Calculated properties

At the r²SCAN+rVV10 level, the reaction Si-F + HF → Si-F + HF of one molecule with one Si-F bond in 7 at.% F-doped silica glass (SiOF) modeled as Si₃₆F₈O₆₈ (at one 1.58 Å bond picked for a low transition state, with the attacked Si bonded to F at 1.58, O at 1.60, O at 1.61 and O at 1.61 Å, and the leaving F to Si at 1.58 Å, the 1st of 2 such) (remark: the glass is a bond-switching model; an exchange, so it measures only a rearrangement of the glass) shows a zero-point vibrational energy correction to ΔE_rxn (from the separated molecule and glass, by-product taken out to the gas phase) of 0.00 eV.
At the r²SCAN+rVV10//rev-vdW-DF2 level, adsorbed H₂O on Al-terminated θ-CuAl₂(001) (remark: the same calculation in rev-vdW-DF2 missed its lab check on binding energies) shows a harmonic ΔG_ads at 200 °C, 10 Pa of 0.42 eV, a harmonic ΔG_ads at 300 °C, 10 Pa of 0.64 eV and a harmonic ΔG_ads at 400 °C, 10 Pa of 0.86 eV.
At the LAK on r²SCAN geometries level, a Zn atom (bonded to 4 O; 3.02 Å from the defect) at interstitial H (charge -1; as H on metal; nearest metals Ga at 1.6 Å, Zn at 2.0 Å, Ga at 2.7 Å, Ga at 2.8 Å and Zn at 3.0 Å) in InGaZnO₄ quenched into the amorphous state at 3 K ps⁻¹ (remark: such values missed their lab check; a learned potential made the glass; usually not the lowest form at this charge) shows a zinc-67 quadrupolar coupling C_Q of -25.2 MHz.
At the rev-vdW-DF2//r²SCAN+rVV10 level, the reaction Al(py)2* + 3 F* → Al vacancy + AlF3(py)2(g) (py = pyridine) at a top Al atom (originally bonded to 5 F) on α-AlF₃(01-12), five-coordinated site (A = 1.92 nm² per surface cell) (remark: not checked against measurements; a state may be metastable) shows an energy to desorb the etch product of 3.49 eV.
At the r2SCAN level, Ir in an interstitial position in silicon (net spin moment: 0 μB for charge +1, 1 μB for charge 0) (remark: the spin is unsure; such barriers missed their lab check, and real ones can be far lower) shows a Marcus barrier for conduction-band electron capture by the +1 charge state of 1.32 eV, a classical hole trapping barrier from configuration-coordinate potential energy curves, defect charge 0 before capture of 0.00 eV and a Marcus hole-capture barrier, q = 0 of 0.00 eV.
According to RPBE//rev-vdW-DF2, the reaction SiI3CH3* → SiI2CH3* + I* on Si-terminated hexagonal MoSi2(10-11) (remark: the surface itself rearranges; the reactant is unbound in this method, so this means little) has an E_a from the adsorbed reactant of 0.63 eV.
According to optB88-vdW//rev-vdW-DF2, loss of a C atom from CHCC* to the Ru(10-11) surface, leaving CHC* + C* (remark: the same calculation in rev-vdW-DF2 missed its lab check) has an E_a from the adsorbed reactant of 1.04 eV.
According to vdW-DF2, BuSH adsorbed on Mo(110), with half a layer of O in threefold hollows (2×1) (coverage 0.89 per nm², reacted: split into C4H9S (on Mo) and H (on Mo), 1 S-H bond opened) (remark: not checked against measurements; other products may be lower) has a reactive adsorption energy from the gas (negative if exothermic) of -1.52 eV.
According to PBE0-D3(BJ) on r²SCAN+rVV10 geometries, the reaction B-O + H2O → B-OH + H-O of one molecule with one B-O bond in borophosphosilicate glass with three B and two P to 14 Si (modelled as Si28B6P4O75) (at one 1.35 Å bond picked as typical, with the attacked B bonded to 3 O, and the leaving O to 1 B and 1 Si at an angle of 142° to the bond) (remark: the glass is a bond-switching model) has a calculated gamma-point energy gap of the simulation cell before exposure to the molecule of 7.81 eV, a calculated Γ-point band gap of the supercell in the pre-reaction complex of 7.69 eV, a calculated Γ-point band gap of the cell at the transition state of 7.60 eV and a calculated supercell band gap at Γ in the product state of 7.70 eV.
According to HSE06-D3(BJ)//r²SCAN+rVV10, the reaction Mo(CO)6 → Mo(CO)5* + CO at a full inhibitor layer of methanethiol (bound by MeSH + OH* → CH3S* + H2O; 4.5 per nm²), less one molecule per cell, on amorphous Al2O3 with 7.2 OH per nm² (1.11 nm² cell) (remark: not checked against measurements; one patch of a glass that a learned potential made; the slab has a lower form) has an overall reaction energy, separated reactants to separated products of 0.57 eV.
At the ωB97X-D3(BJ) level, gaseous n-C3F7OCF=CF2⁻ (doublet, anion of: perfluoro(propyl vinyl ether)) shows a lowest Hirshfeld partial charge on any F atom of -0.16 e, a Hirshfeld charge of the most positive fluorine atom of -0.06 e, a lowest Hirshfeld partial charge on any C atom of -0.15 e, a Hirshfeld charge of the most positive carbon atom of 0.19 e, a Hirshfeld charge q(O) of -0.18 e and a minimum F atomic spin population (Hirshfeld) of 0.00.
According to ωB97M-V without VV10//ωB97X-D3(BJ), gaseous AlMe(SH) (name: methyl(sulfanyl)aluminium) has a dipole moment μ of 1.43 D.
According to r2SCAN, P21/c Hf₀.₅Zr₀.₅O₂ co-doped with 3.12% Y and 3.12% Sc on the cation sublattice, charge-compensated by vacancies on 1.56% of O sites (0 GPa, Hf₁₅Zr₁₅YScO₆₃ quasirandom supercell, single configuration) (remark: not checked against measurements) has a mean high-frequency relative permittivity of 4.64.
According to r2SCAN, F in an interstitial position adjacent to H in an interstitial position in monoclinic hafnia in P2₁/c (charge +1, C1 symmetry, atom: the defect's F, with 6 O and 3 Hf as neighbours) has an Einstein frequency along the stiffest axis (all other atoms fixed) of 392 cm-1, a middle principal Einstein frequency of the atom with the rest of the lattice held fixed of 377 cm-1 and a lowest principal Einstein frequency of the atom with the rest of the lattice held fixed of 235 cm-1.
According to r2SCAN, tantalum mononitride in P-6m2 (structure type WC, compressive load ∥ [10-10], other σ_ij = 0) has a ΔV/V_0 at a compressive strain of 0.8% of -0.5 %, a ΔV/V_0 at a compressive strain of 2% of -1.2 %, a ΔV/V_0 at a compressive strain of 4% of -2.3 %, a ΔV/V_0 at a compressive strain of 6% of -3.4 %, a ΔV/V_0 at a compressive strain of 8% of -4.5 % and a ΔV/V_0 at a compressive strain of 10% of -5.5 %.
According to optB88-vdW//rev-vdW-DF2, aluminum tribromide in P2₁/c (remark: not checked against measurements) has a harmonic formation enthalpy at 298 K relative to solid Al and gaseous Br₂ at 1 bar of -1.406 eV per atom.